Calculated properties

Q: What does r2SCAN+D3(BJ) give for S in Pnnm (+2.4% biaxial strain in the (010) plane)?
A: The strain-induced change in total energy is 1.388 meV per atom and the average in-plane stress (σ$_{xx}$ + σ$_{yy}$)/2 (tensile > 0) is 0.476 GPa.

Q: What does GW (G0W0 from r2SCAN) give for ZnBa$_{3}$P$_{2}$O in P4/mmm, tetragonal (at 3 GPa)?
A: The computed minimum vertical band gap is 1.211 eV.

Task: estimate the PET-MAD-S 1.6 (machine-learned potential) result for BiNaKRb in P6$_{3}$mc, hexagonal.
Answer: ΔE$_{f}$ -0.53 eV/atom

Q: What does LDA give for Zn2SnGeO6 in R3 (remark: doubtful: it includes the strain energy of another functional's geometry)?
A: The ΔE$_{f}$ is -1.86 eV/atom.

Task: estimate the r²SCAN result for Zn$_{4}$PbS$_{3}$Se$_{2}$ in I$\bar{4}$m2, tetragonal.
Answer: computed E$_{gap}$ 1.21 eV

Q: What does r²SCAN give for Sn$_{7}$S$_{3}$SeTe$_{3}$ in R3m, rhombohedral?
A: The calculated density is 5.768 g cm⁻³, the average distance from each atom to its closest neighbor is 2.918 Å, the a is 4.289 Å, the unit-cell parameter c is 75.31 Å and the ⟨d$_{NN}$⟩ (Sn site, 6-fold coordination) is 3.067 Å.

Task: estimate the HSE06 result for ZnLiNaTe$_{2}$ in P3m1, trigonal (-1.5% biaxial strain in the (0001) plane).
Answer: out-of-plane strain normal to (0001) 0.886 %

Q: What does PBEsol give for ScFeC2 in Amm2 (+0.8% biaxial strain in the (001) plane)?
A: The a is 3.216 Å, the b is 4.496 Å, the unit-cell parameter c is 5.739 Å, the calculated density is 4.997 g cm⁻³, the average distance from each atom to its closest neighbor is 1.776 Å and the smallest first-neighbour distance of scandium is 2.432 Å.

Task: estimate the r²SCAN result for molybdenum dioxide in Pbcn, orthorhombic.
Answer: ΔE$_{f}$ -2.10 eV/atom
Experimentally, MoO2 (P21/c) has a formation enthalpy of -139.5 kcal/mol (298 K).

Task: estimate the r2SCAN+SOC result for CaAg6Sn2 in P4/mmm.
Answer: volume per atom 21.4 Å3/atom

Q: What does r²SCAN give for Pd$_{5}$Zr$_{3}$ in P4/mmm, tetragonal (+2.25% uniaxial strain along [110])?
A: The a is 3.496 Å, the unit-cell parameter c is 11.64 Å, the calculated density is 9.406 g cm⁻³, the average distance from each atom to its closest neighbor is 2.780 Å, the smallest first-neighbour distance of palladium is 2.744 Å and the longest Pd–neighbour distance in the first coordination sphere is 2.989 Å.

Task: estimate the Stillinger-Weber (force field) result for CdHg3S4 in Fmm2.
Answer: volume per atom 25.1 Å3/atom

Q: What does HSE06 give for Mn$_{2}$Lu$_{2}$O$_{3}$Se$_{2}$ in I4/mmm, tetragonal (remark: not the ground state)?
A: The largest on-site spin moment is 4.040 μB.

Q: What does PET-OMat-S+D3(BJ) (machine-learned potential) give for Ge$_{2}$TeS$_{3}$ in C2, monoclinic (+1% uniaxial strain along [010], other dimensions held)?
A: The strain-induced change in total energy is 0.332 meV per atom and the uniaxial normal stress (compression negative) is 0.418 GPa.

Task: estimate the HSE12s result for AgIr$_{8}$ in I4/mmm, tetragonal.
Answer: computed E$_{gap}$ 0.00 eV

Q: What does r²SCAN give for Sr$_{4}$PBiS in I4mm, tetragonal?
A: The electron band mass is 0.14 m₀.